AgHg$_2$InS$_2$Se$_2$ in Cm was studied in PBEsol, where its Voigt–Reuss–Hill shear modulus equals 13.73 GPa, its E$_{Hill}$ equals 37.71 GPa, its highest Γ-point phonon frequency of the simulation cell equals 279.7 1/cm, its mixing energy relative to AgHg$_2$InS$_4$ and AgHg$_2$InSe$_4$ in the Cm structure equals 10.84 meV atom⁻¹, its Poisson's ratio ν$_H$ in the Hill approximation equals 0.373 and its speed of sound (longitudinal, polycrystalline) equals 3.180 km/s.